Computed values

LAK on r2SCAN geometries gives an O atom (bonded to 1 In, 2 Ga and 1 Zn; 3.30 Å from the defect) at an O vacancy holding two H (charge 0; as two H on metals; the missing O was bonded to 1 In and 3 Zn; nearest metals Zn at 1.9 Å, In at 2.0 Å, Zn at 2.1 Å, Zn at 2.9 Å and Zn at 3.1 Å) in amorphous InGaZnO4 of low density (4.75 g/cm³) (remark: such values missed their lab check; a learned potential made the glass; the sign means little, as η is near 1) a nuclear quadrupole coupling constant C_Q of ¹⁷O of -3.31 MHz.